Computed values

According to transition-state theory on r2SCAN+rVV10, the reaction Nb-O + H2S → Nb-SH + H-O of one molecule with one Nb-O bond in amorphous Nb2O5 (at one 2.01 Å bond picked as typical, with the attacked Nb bonded to 5 O, and the leaving O to 2 Nb at an angle of 141° to the bond) (remark: not checked against measurements; a learned potential made the glass; other bonds change too; may be several orders of magnitude too high; the search is unsure in glasses with a metal; includes the molecule's move from another atom, where it may react more easily; the attacked bond doesn't fully break; no tunnelling or back reaction) has a log10 of the rate constant in s⁻¹ (once the molecule is beside the bond, 25 °C) of -3.3. At the r2SCAN on r2SCAN+rVV10 geometries level, one N2 molecule in InGaZnO₄ glass (lowest-energy site in one cell, centered 2.06 Å from the nearest atom of the pristine glass, shortest contact N–Zn 2.29 Å) (remark: not checked against measurements; a learned potential made the glass; bonds of the glass change) shows a solution energy (from the free gas, negative if bound) of 1.88 eV. According to PBEsol ΔSCF on r2SCAN+rVV10 geometries, a surface As atom (bonded to H and 3 In; 0.4 Å below the adsorbate-free surface's top heavy atom) beside the adsorbed product of the step NH3 → NH2* + H* (NH3 dissociates at a bond to H) on clean (110)-oriented InAs surface (0.64 nm⁻² coverage) (remark: its lab check passed, but had no case like this; the product may have lower forms) has a core-level As 3d5/2 binding-energy shift (relative to the substrate's own line) of 0.51 eV. At the rev-vdW-DF2 level, CH₃CH₂I* → C₂H₅* + I* on Mo(110) precovered with 5.3 Br/nm² (slab cell with a surface area of 1.12 nm²) (remark: this method missed its lab check on clean surfaces' barriers; the layer rearranges into a higher form than its reference, and a lower one may exist) shows an activation barrier from the adsorbed reactant of 0.45 eV, a reverse activation barrier from the separately adsorbed products of 1.71 eV and an energy of the transition state less that on the clean surface, both relative to the gas of 0.71 eV. According to HSE06, Zr on Hf's site next to Zr on Hf's site in monoclinic HfO2 in P21/c (charge -1, spin 1/2, about C1 symmetry, nucleus: O with 2 Hf at 2.11 to 2.25 Å and 2 Zr at 2.15 to 2.21 Å, 2.21 Å from the atom with the most spin) has a principal ¹⁷O hyperfine value (smallest in size) of 5.80 MHz, a principal ¹⁷O hyperfine value (middle in size) of 7.96 MHz, a principal ¹⁷O hyperfine value (largest in size) of -11.6 MHz and a core-polarization part of the isotropic ¹⁷O hyperfine coupling of 2.99 MHz. At the ωB97M-V//ωB97X-D3(BJ) level, the gas-phase dissociation Pd(OH)(Me-amd)⁺ → Pd(Me-amd) + OH⁺ (Me-amd: N,N'-dimethylacetamidinato) (remark: not checked against measurements) shows a dissociation energy at 0 K of 8.25 eV. At the transition-state theory on r2SCAN+rVV10 with RPBE's prefactor level, Pd/Ni(100), single adatom at a close-packed step (remark: this method missed its lab check on barriers) shows a rate per path of hopping on the terrace (25 °C) of 0.51 s⁻¹, a rate per path of hopping on the terrace (100 °C) of 180 s⁻¹, a rate per path of hopping on the terrace (250 °C) of 150000 s⁻¹ and a rate per path of hopping on the terrace (400 °C) of 6.3e+06 s⁻¹. According to transition-state theory with Eckart tunneling on r2SCAN-D4//ωB97X-D3(BJ), the formation of WHF(CO)₅ from W(CO)₅ and HF by gas-phase oxidative addition (remark: the same calculation in ωB97M-V missed its lab check on rates; may be far slower at low pressure) has a log10 of the rate constant in cm³ molecule⁻¹ s⁻¹ (100 °C, high-pressure limit) of -18.7, a log10 of the rate constant in cm³ molecule⁻¹ s⁻¹ (200 °C, high-pressure limit) of -17.4, a log10 of the rate constant in cm³ molecule⁻¹ s⁻¹ (300 °C, high-pressure limit) of -16.5 and a log10 of the rate constant in cm³ molecule⁻¹ s⁻¹ (400 °C, high-pressure limit) of -15.9. At the r2SCAN+rVV10 level, the etch step *ZnBr + HBr(g) → *ZnBr-Br + H (on 1 S), where Br is shared with Zn (HBr splitting its H-Br bond; once the site has reacted with 1 HBr) on clean zincblende ZnS(110) (1.22 nm² slab cell) shows a length of the new Zn-Br bond in the product of 2.42 Å. According to HSE06, a Ge vacancy with added 2 H near the interface of pseudomorphic Si0.5Ge0.5 on Si(001) (3.5 Å into the Si0.5Ge0.5 from interface 1) (remark: one site in one model; one charge is only metastable; this method missed its lab check) has a transition level above valence band of Si0.5Ge0.5 (-1/-2) of 0.75 eV. According to ωB97M-V//ωB97X-D3(BJ), gaseous BMe2(tBu) (name: (tert-butyl)dimethylborane) has a C 2p share of the orbital emptied by vertical ionization of 59 %, a H 1s share of the orbital emptied by vertical ionization of 20 %, a B 2p share of the orbital emptied by vertical ionization of 17 % and a root-mean-square radius of the orbital emptied by vertical ionization of 1.9 Å. According to rev-vdW-DF2//r2SCAN+rVV10, the etch step (*Ge)(*GeF)2GeF + MeOH(g) → (*Ge)(*GeF)2Ge(OCH3) + HF(g) (MeOH replacing F) on Ge(110), with one F on each top Ge atom (1.36 nm² cell) (remark: r2SCAN+rVV10 missed its lab check on barriers) has an activation barrier (from the adsorbed state) of 0.46 eV, a transition-state energy (relative to the separated reactants) of -0.21 eV, a reverse barrier (from an intermediate) of 0.25 eV and an overall barrier (largest rise from any state to a later one, desorption included) of 0.60 eV.